{"formula": "solid Ti(C18H15As)2Cl4 (C18H15As has SMILES c1ccc([As](c2ccccc2)c2ccccc2)cc1)", "case": "molecular crystal, space group P-1, 1 formula unit per primitive cell, an ordered model of a disordered crystal", "xc": "r²SCAN-D4//rev-vdW-DF2", "remark": "the same calculation in rev-vdW-DF2 missed its lab check on differences between like compounds", "static energy of sublimation ΔE_sub, phonons and molecular vibrations excluded [kJ mol⁻¹]": 234.6, "molar enthalpy of sublimation at T = 298 K [kJ mol⁻¹]": 230.7, "ΔE_disp (D4 part of the static sublimation energy) [kJ mol⁻¹]": 153.1}
{"formula": "solid In(C13H25N2)(Me)2 (C13H25N2 has SMILES CC(=CC(C)=NC(C)(C)C)[N-]C(C)(C)C)", "case": "molecular crystal, space group Fdd2, 2 formula units per primitive cell, hypothetical packing copied from the Al analogue", "xc": "PBE0-D4//rev-vdW-DF2", "remark": "the same calculation in rev-vdW-DF2 missed its lab check on differences between like compounds; the real compound may be bridged, and far less volatile", "static energy of sublimation ΔE_sub, phonons and molecular vibrations excluded [kJ mol⁻¹]": 98.3, "approximate solid-to-gas enthalpy change at 298 K (static energy change − 2RT) [kJ mol⁻¹]": 93.4, "ΔE_disp (D4 part of the static sublimation energy) [kJ mol⁻¹]": 106.8}